Relaxed structures from a DFT study of N on Ge's site at the 90° Shockley partial in Ge (Fd-3m)

They can include metastable forms and reference structures, such as a clean host or a free molecule. Learned potentials proposed many of the starting structures, and made any amorphous part.

The defect in the dipole's cell (Ge575N, charge +1), relaxed in r2SCAN:
576
Lattice="19.6782 -19.7375 0.0104 21.9969 19.7375 -0.0297 0 0 16.0607" pbc="T T T"
Ge 20.522 -16.851 0.007
Ge 22.805 -16.02 0.008
Ge 22.705 -13.558 0.006
Ge 24.985 -12.695 0.004
Ge 18.04 -10.25 0.005
Ge 24.95 -10.25 0.002
Ge 20.357 -9.44 0.003
Ge 20.376 -6.977 0.006
Ge 27.263 -6.995 -0.006
Ge 8.62 -6.17 0.011
Ge 15.726 -6.17 0.002
Ge 22.696 -6.16 0.001
Ge 29.569 -6.195 0.014
Ge 29.591 -3.754 0.026
Ge 36.31 -3.776 -0.014
Ge 8.533 -3.688 0
Ge 15.826 -3.697 0.003
Ge 22.795 -3.696 0.003
Ge 3.833 -2.884 0.021
Ge 18.196 -2.882 0.001
Ge 25.122 -2.88 -0.007
Ge 18.513 -0.426 0.01
Ge 38.287 -0.382 -0.017
Ge 1.133 0.415 0.03
Ge 20.844 0.417 -0.012
Ge 35.983 0.518 0.014
Ge 7.677 2.913 -0.005
Ge 21.145 2.874 0
Ge 14.358 3.018 0.017
Ge 23.49 3.698 -0.002
Ge 37.904 3.749 -0.009
Ge 16.659 3.767 0.004
Ge 30.665 5.999 0.04
Ge 16.725 6.207 0.007
Ge 23.616 6.163 0
Ge 33.057 6.772 0.049
Ge 19.03 7.012 -0.001
Ge 25.961 6.962 0.004
Ge 25.991 9.434 -0.001
Ge 12.161 9.463 -0.014
Ge 19.05 9.466 0.002
Ge 28.327 10.241 0.013
Ge 14.461 10.266 0.021
Ge 21.355 10.287 -0.005
Ge 28.295 12.721 -0.003
Ge 21.314 12.751 -0.007
Ge 16.718 13.523 -0.015
Ge 23.624 13.563 -0.01
Ge 23.522 16.027 -0.012
Ge 18.877 16.874 -0.006
Ge 11.042 -10.406 0.059
Ge 31.89 -2.971 0.148
Ge 3.496 -0.417 0.082
Ge 7.952 0.441 0.072
Ge 14.428 12.702 0.054
Ge 30.596 3.499 0.17
Ge 13.923 0.64 0.276
Ge 35.562 3.061 0.288
Ge 32.381 -0.622 0.705
Ge 11.602 0.644 1.306
Ge 34.699 -0.63 1.728
Ge 11.043 2.998 1.843
Ge 12.198 -6.101 1.943
Ge 12.231 -3.593 1.876
Ge 24.324 0.403 1.938
Ge 8.724 7.066 1.939
Ge 17.099 -16.819 2.018
Ge 19.389 -16.003 2.022
Ge 19.256 -13.545 2.016
Ge 26.131 -13.527 1.999
Ge 14.595 -12.776 2.014
Ge 21.556 -12.729 2.013
Ge 14.529 -10.29 2.008
Ge 21.508 -10.27 2.01
Ge 28.379 -10.247 1.983
Ge 9.852 -9.482 2.023
Ge 16.861 -9.456 2.017
Ge 30.693 -9.491 2.002
Ge 23.808 -9.443 2.011
Ge 30.677 -7.072 2.009
Ge 9.852 -6.963 2.012
Ge 16.88 -6.979 2.021
Ge 23.825 -6.992 2.01
Ge 19.22 -6.166 2.016
Ge 26.129 -6.183 2.002
Ge 5.036 -3.698 2.035
Ge 19.322 -3.697 2.022
Ge 26.206 -3.735 2.005
Ge 35.194 -3.005 2.004
Ge 21.666 -2.873 2.009
Ge 28.507 -2.944 2.04
Ge 7.361 -2.842 2.043
Ge 14.672 -2.824 1.988
Ge 28.739 -0.503 1.966
Ge 21.956 -0.415 1.991
Ge 17.484 0.421 2.04
Ge 39.383 0.447 1.986
Ge 4.272 2.884 2.015
Ge 17.715 2.882 2.016
Ge 24.643 2.86 1.996
Ge 27.033 3.626 1.991
Ge 20.035 3.706 2.011
Ge 6.518 3.765 1.981
Ge 13.273 3.897 1.998
N 35.005 3.893 1.963
Ge 34.416 5.762 1.982
Ge 27.138 6.11 1.999
Ge 20.149 6.168 2.008
Ge 13.303 6.305 2.012
Ge 29.509 6.89 2.04
Ge 15.612 7.041 2.014
Ge 22.47 6.992 2.006
Ge 29.516 9.395 2.015
Ge 15.613 9.472 2.025
Ge 22.505 9.46 2.006
Ge 17.907 10.291 2.009
Ge 24.829 10.273 2.003
Ge 17.863 12.741 2.007
Ge 24.799 12.743 2.001
Ge 20.152 13.573 2.001
Ge 27.122 13.568 2.003
Ge 20.041 16.033 1.991
Ge 22.332 16.851 1.992
Ge 22.02 19.316 2.002
Ge 32.964 -6.27 2.098
Ge 15.172 -0.39 2.087
Ge 4.674 0.428 2.088
Ge 31.901 2.67 2.144
Ge 32.928 -3.846 2.155
Ge 7.088 -0.367 2.198
Ge 30.962 0.398 2.414
Ge 11.739 -0.366 3.607
Ge 35.492 3.04 3.639
Ge 35.693 0.478 3.722
Ge 11.129 -2.777 3.909
Ge 38.128 -0.38 3.91
Ge 27.625 0.366 3.944
Ge 9.892 3.851 3.865
Ge 9.878 6.276 3.925
Ge 33.055 6.755 3.943
Ge 20.53 -16.846 4.035
Ge 22.811 -16.012 4.036
Ge 15.785 -13.561 4.022
Ge 22.701 -13.558 4.025
Ge 18.09 -12.732 4.03
Ge 24.989 -12.73 4.018
Ge 11.038 -10.418 3.98
Ge 18.037 -10.269 4.022
Ge 24.942 -10.283 4.016
Ge 13.338 -9.456 4
Ge 20.354 -9.453 4.019
Ge 27.236 -9.466 3.999
Ge 20.376 -6.99 4.02
Ge 27.23 -7.038 4.01
Ge 13.347 -6.947 3.983
Ge 29.54 -6.305 4.014
Ge 22.692 -6.166 4.016
Ge 8.69 -6.083 4.027
Ge 15.708 -6.142 4.025
Ge 29.554 -3.901 4.026
Ge 15.781 -3.657 4.036
Ge 22.789 -3.706 4.016
Ge 36.319 -3.749 4.031
Ge 8.674 -3.556 4.023
Ge 3.805 -2.893 4.032
Ge 18.173 -2.867 4.03
Ge 25.106 -2.889 4.009
Ge 3.478 -0.426 4.039
Ge 25.322 -0.432 3.991
Ge 1.155 0.425 4.013
Ge 20.861 0.415 4.036
Ge 28.124 2.797 4.047
Ge 14.293 2.907 3.982
Ge 21.157 2.874 4.018
Ge 7.626 3.013 4.016
Ge 30.558 3.478 4.046
Ge 16.604 3.713 4.018
Ge 23.504 3.694 4.005
Ge 37.857 3.715 3.972
Ge 16.702 6.17 4.021
Ge 23.627 6.165 4.009
Ge 19.011 6.989 4.014
Ge 25.975 6.968 4
Ge 12.166 7.074 4.016
Ge 19.039 9.446 4.013
Ge 12.155 9.495 4.022
Ge 26.009 9.451 4.005
Ge 14.469 10.255 4.041
Ge 21.344 10.276 4.012
Ge 28.351 10.275 4.01
Ge 21.305 12.74 4.008
Ge 28.343 12.773 4.005
Ge 16.716 13.541 4.023
Ge 23.614 13.552 4.006
Ge 23.502 16.014 3.999
Ge 18.881 16.89 3.987
Ge 18.492 -0.41 4.089
Ge 14.03 0.442 4.065
Ge 30.655 5.985 4.057
Ge 14.445 12.68 4.072
Ge 31.78 -2.99 4.178
Ge 8.05 0.622 4.301
Ge 31.205 -0.641 4.687
Ge 10.361 0.632 5.343
Ge 28.9 -0.649 5.749
Ge 34.881 -0.351 5.899
Ge 39.333 0.419 5.927
Ge 10.926 2.975 5.872
Ge 34.276 3.681 5.858
Ge 17.018 -16.855 6.028
Ge 19.328 -16.027 6.033
Ge 19.241 -13.563 6.04
Ge 26.132 -13.511 6.041
Ge 14.562 -12.749 6.016
Ge 21.544 -12.744 6.036
Ge 14.531 -10.272 6.01
Ge 21.497 -10.283 6.031
Ge 28.391 -10.254 6.002
Ge 9.863 -9.514 6.004
Ge 23.799 -9.459 6.023
Ge 30.692 -9.452 6.038
Ge 16.861 -9.45 6.024
Ge 9.856 -6.99 6.017
Ge 16.887 -6.98 6.023
Ge 23.813 -7.008 6.026
Ge 30.684 -7.029 6.043
Ge 19.226 -6.169 6.025
Ge 26.116 -6.206 6.018
Ge 12.191 -6.11 6.006
Ge 26.17 -3.768 6.021
Ge 5.018 -3.719 6.029
Ge 19.332 -3.705 6.027
Ge 12.217 -3.604 5.983
Ge 28.471 -3.024 6.009
Ge 21.675 -2.875 6.025
Ge 7.323 -2.837 6.02
Ge 35.16 -2.85 5.993
Ge 21.969 -0.42 6.04
Ge 24.297 0.419 6.02
Ge 4.279 2.896 6.034
Ge 17.701 2.875 6.03
Ge 24.615 2.874 6.033
Ge 13.234 3.743 5.998
Ge 20.03 3.699 6.022
Ge 26.982 3.673 6.024
Ge 6.531 3.788 6.048
Ge 27.123 6.142 6.017
Ge 34.234 6.136 6.014
Ge 13.272 6.19 6.008
Ge 20.146 6.167 6.023
Ge 29.491 6.927 6.027
Ge 8.742 7.048 5.959
Ge 15.578 6.995 6.029
Ge 22.472 6.984 6.016
Ge 15.596 9.439 6.045
Ge 29.51 9.417 6.019
Ge 22.504 9.452 6.017
Ge 17.897 10.26 6.021
Ge 24.829 10.26 6.014
Ge 17.864 12.709 6.016
Ge 24.793 12.731 6.011
Ge 27.115 13.549 6.01
Ge 20.146 13.572 6.009
Ge 20.042 16.039 5.997
Ge 22.335 16.855 6.005
Ge 22.025 19.325 5.976
Ge 32.984 -6.242 6.085
Ge 32.952 -3.815 6.131
Ge 14.626 -2.823 6.067
Ge 6.807 -0.395 6.13
Ge 4.506 0.425 6.071
Ge 17.311 0.428 6.098
Ge 31.938 2.813 6.07
Ge 14.887 -0.352 6.204
Ge 32.582 0.413 6.402
Ge 10.228 -0.401 7.622
Ge 27.939 0.344 7.85
Ge 10.852 -2.816 7.916
Ge 36.027 0.402 7.908
Ge 35.506 2.835 7.942
Ge 9.896 3.837 7.913
Ge 20.502 -16.853 8.046
Ge 22.791 -16.022 8.046
Ge 15.738 -13.56 8.036
Ge 22.705 -13.559 8.043
Ge 18.057 -12.737 8.041
Ge 24.985 -12.694 8.039
Ge 11.014 -10.315 8.044
Ge 18.023 -10.268 8.038
Ge 24.953 -10.248 8.034
Ge 13.348 -9.466 8.021
Ge 20.344 -9.451 8.036
Ge 27.254 -9.43 8.009
Ge 13.376 -6.977 7.999
Ge 20.371 -6.985 8.039
Ge 27.27 -6.988 8.025
Ge 8.624 -6.177 8.027
Ge 15.726 -6.164 8.032
Ge 22.694 -6.162 8.033
Ge 29.577 -6.185 8.046
Ge 36.301 -3.75 7.99
Ge 8.534 -3.694 8.023
Ge 15.826 -3.694 8.035
Ge 22.799 -3.697 8.037
Ge 18.195 -2.88 8.034
Ge 25.129 -2.875 8.026
Ge 18.511 -0.425 8.044
Ge 25.514 -0.428 7.96
Ge 38.329 -0.42 7.976
Ge 20.841 0.418 8.024
Ge 28.206 2.813 7.984
Ge 7.68 2.91 8.029
Ge 21.142 2.874 8.038
Ge 14.357 3.018 8.047
Ge 23.486 3.701 8.037
Ge 37.815 3.713 8.008
Ge 16.657 3.768 8.034
Ge 30.652 6.079 8.042
Ge 16.725 6.208 8.038
Ge 23.618 6.166 8.03
Ge 9.872 6.261 7.967
Ge 33.002 6.923 8.018
Ge 12.171 7.04 8.01
Ge 19.029 7.015 8.031
Ge 25.965 6.966 8.027
Ge 25.993 9.437 8.027
Ge 12.163 9.463 8.017
Ge 19.049 9.47 8.035
Ge 28.331 10.24 8.032
Ge 21.355 10.289 8.024
Ge 28.297 12.721 8.023
Ge 21.313 12.752 8.019
Ge 16.712 13.541 8.007
Ge 23.624 13.563 8.02
Ge 23.518 16.027 8.016
Ge 18.888 16.849 8.01
Ge 29.607 -3.739 8.054
Ge 3.831 -2.885 8.051
Ge 3.49 -0.418 8.112
Ge 1.123 0.414 8.059
Ge 7.952 0.438 8.105
Ge 30.628 3.582 8.053
Ge 14.462 10.267 8.052
Ge 14.43 12.703 8.084
Ge 31.916 -2.965 8.174
Ge 13.922 0.64 8.305
Ge 32.47 -0.617 8.691
Ge 11.603 0.642 9.337
Ge 34.778 -0.599 9.751
Ge 12.231 -3.59 9.906
Ge 11.046 2.997 9.873
Ge 17.021 -16.849 10.045
Ge 19.236 -13.556 10.045
Ge 26.136 -13.527 10.029
Ge 14.507 -12.798 10.045
Ge 21.542 -12.734 10.043
Ge 14.504 -10.302 10.039
Ge 21.505 -10.272 10.041
Ge 28.383 -10.245 10.013
Ge 16.841 -9.466 10.048
Ge 30.697 -9.487 10.032
Ge 23.808 -9.439 10.041
Ge 30.684 -7.066 10.038
Ge 23.833 -6.983 10.041
Ge 9.848 -6.945 10.042
Ge 19.214 -6.171 10.046
Ge 26.143 -6.166 10.032
Ge 12.198 -6.095 9.973
Ge 26.234 -3.71 10.036
Ge 35.214 -2.989 10.036
Ge 21.666 -2.874 10.04
Ge 14.671 -2.821 10.019
Ge 21.96 -0.415 10.023
Ge 28.8 -0.444 9.99
Ge 24.332 0.407 9.968
Ge 39.354 0.425 10.014
Ge 4.271 2.881 10.044
Ge 17.711 2.883 10.047
Ge 24.656 2.863 10.027
Ge 34.169 3.528 10.026
Ge 27.057 3.64 10.022
Ge 20.028 3.709 10.043
Ge 6.518 3.764 10.01
Ge 13.274 3.897 10.028
Ge 34.163 6.046 10.02
Ge 27.136 6.123 10.029
Ge 20.151 6.171 10.039
Ge 13.304 6.304 10.042
Ge 15.613 7.042 10.045
Ge 22.473 6.997 10.036
Ge 8.728 7.068 9.969
Ge 29.514 9.414 10.046
Ge 22.506 9.464 10.036
Ge 17.902 10.303 10.039
Ge 24.833 10.273 10.034
Ge 24.8 12.744 10.032
Ge 17.854 12.757 10.036
Ge 20.152 13.566 10.031
Ge 27.126 13.565 10.034
Ge 20.041 16.02 10.021
Ge 22.327 16.85 10.022
Ge 22.006 19.315 10.031
Ge 19.328 -16.017 10.051
Ge 9.845 -9.451 10.054
Ge 16.872 -6.985 10.052
Ge 32.971 -6.261 10.129
Ge 5.035 -3.701 10.065
Ge 19.32 -3.7 10.052
Ge 7.363 -2.851 10.074
Ge 28.546 -2.907 10.072
Ge 15.17 -0.388 10.117
Ge 4.668 0.424 10.119
Ge 17.48 0.423 10.072
Ge 31.702 2.77 10.145
Ge 29.5 6.912 10.069
Ge 15.613 9.473 10.056
Ge 32.948 -3.834 10.187
Ge 7.085 -0.374 10.229
Ge 31.094 0.362 10.443
Ge 11.738 -0.367 11.639
Ge 11.129 -2.778 11.941
Ge 35.749 0.374 11.877
Ge 9.894 3.85 11.894
Ge 15.731 -13.577 12.049
Ge 22.702 -13.559 12.047
Ge 18.053 -12.749 12.05
Ge 24.99 -12.729 12.044
Ge 18.024 -10.281 12.049
Ge 24.944 -10.281 12.044
Ge 20.344 -9.46 12.047
Ge 27.238 -9.463 12.027
Ge 13.338 -9.439 12.039
Ge 20.374 -6.995 12.048
Ge 27.235 -7.033 12.039
Ge 13.35 -6.935 12.016
Ge 29.546 -6.298 12.042
Ge 22.692 -6.165 12.045
Ge 22.796 -3.704 12.043
Ge 25.116 -2.882 12.037
Ge 25.345 -0.423 12.016
Ge 38.161 -0.423 11.97
Ge 1.137 0.422 12.046
Ge 27.661 0.381 11.973
Ge 14.292 2.907 12.014
Ge 21.157 2.875 12.043
Ge 7.628 3.011 12.043
Ge 16.601 3.714 12.05
Ge 23.504 3.697 12.031
Ge 37.801 3.693 12.024
Ge 23.63 6.168 12.04
Ge 9.88 6.276 11.954
Ge 33.002 6.913 12.036
Ge 19.011 6.992 12.042
Ge 25.981 6.971 12.039
Ge 12.167 7.074 12.046
Ge 19.038 9.451 12.04
Ge 26.012 9.452 12.039
Ge 21.344 10.278 12.044
Ge 21.304 12.742 12.042
Ge 28.344 12.773 12.04
Ge 23.613 13.553 12.037
Ge 23.498 16.014 12.031
Ge 18.893 16.861 12.03
Ge 20.513 -16.849 12.054
Ge 22.798 -16.015 12.057
Ge 11.013 -10.321 12.057
Ge 8.693 -6.089 12.071
Ge 15.709 -6.135 12.056
Ge 29.568 -3.892 12.058
Ge 15.782 -3.653 12.065
Ge 36.312 -3.728 12.087
Ge 8.674 -3.56 12.06
Ge 3.803 -2.894 12.063
Ge 18.172 -2.865 12.059
Ge 3.468 -0.428 12.07
Ge 18.491 -0.409 12.118
Ge 14.029 0.443 12.096
Ge 20.86 0.417 12.063
Ge 28.165 2.814 12.074
Ge 35.474 2.837 12.08
Ge 30.648 6.071 12.114
Ge 16.702 6.171 12.051
Ge 12.157 9.495 12.052
Ge 14.47 10.258 12.071
Ge 28.356 10.275 12.053
Ge 14.445 12.683 12.104
Ge 16.711 13.556 12.06
Ge 31.796 -2.985 12.213
Ge 30.619 3.571 12.2
Ge 8.05 0.62 12.33
Ge 31.235 -0.632 12.753
Ge 10.36 0.632 13.373
Ge 28.908 -0.641 13.79
Ge 10.925 2.975 13.903
Ge 17.026 -16.856 14.05
Ge 14.532 -10.27 14.044
Ge 28.391 -10.253 14.031
Ge 23.8 -9.457 14.049
Ge 26.119 -6.203 14.046
Ge 12.191 -6.109 14.042
Ge 26.174 -3.765 14.05
Ge 12.217 -3.603 14.016
Ge 28.475 -3.021 14.038
Ge 34.893 -0.352 14.044
Ge 24.302 0.419 14.042
Ge 39.324 0.416 13.987
Ge 24.622 2.874 14.048
Ge 13.233 3.743 14.03
Ge 20.03 3.7 14.048
Ge 34.236 6.139 14.037
Ge 13.272 6.19 14.039
Ge 8.742 7.049 13.987
Ge 22.472 6.984 14.047
Ge 22.504 9.452 14.048
Ge 17.897 10.26 14.05
Ge 24.829 10.26 14.047
Ge 17.864 12.708 14.046
Ge 24.793 12.731 14.042
Ge 27.115 13.55 14.044
Ge 20.146 13.572 14.049
Ge 20.043 16.039 14.049
Ge 22.336 16.854 14.041
Ge 22.019 19.323 14.022
Ge 19.334 -16.027 14.062
Ge 19.243 -13.562 14.054
Ge 26.132 -13.511 14.067
Ge 14.565 -12.746 14.062
Ge 21.546 -12.743 14.055
Ge 21.498 -10.281 14.057
Ge 9.863 -9.512 14.098
Ge 30.693 -9.452 14.066
Ge 16.863 -9.448 14.054
Ge 9.856 -6.988 14.08
Ge 16.888 -6.978 14.052
Ge 23.814 -7.006 14.054
Ge 30.684 -7.028 14.074
Ge 19.227 -6.168 14.053
Ge 32.983 -6.238 14.116
Ge 5.017 -3.719 14.06
Ge 19.333 -3.704 14.053
Ge 21.677 -2.874 14.05
Ge 7.322 -2.837 14.052
Ge 14.626 -2.822 14.098
Ge 35.168 -2.849 14.087
Ge 21.972 -0.419 14.062
Ge 4.504 0.425 14.097
Ge 17.311 0.428 14.127
Ge 4.279 2.896 14.053
Ge 17.7 2.875 14.059
Ge 26.994 3.669 14.057
Ge 6.531 3.788 14.07
Ge 27.125 6.14 14.06
Ge 20.146 6.167 14.05
Ge 29.493 6.928 14.111
Ge 15.578 6.995 14.059
Ge 15.596 9.439 14.075
Ge 29.511 9.418 14.072
Ge 32.953 -3.809 14.177
Ge 6.806 -0.395 14.16
Ge 14.887 -0.352 14.235
Ge 31.944 2.817 14.243
Ge 34.284 3.684 14.197
Ge 32.588 0.41 14.489
Ge 10.229 -0.399 15.652
Ge 10.852 -2.814 15.948
Ge 27.916 0.335 15.892
Ge 9.894 3.838 15.943
Ge 27.252 -9.435 16.038
Ge 13.374 -6.986 16.032
Ge 25.501 -0.435 15.985
Ge 28.189 2.8 16.02
Ge 9.87 6.262 15.997
Ge 12.169 7.04 16.04
Ge 15.799 -13.533 16.063
Ge 18.102 -12.712 16.061
Ge 13.35 -9.479 16.059
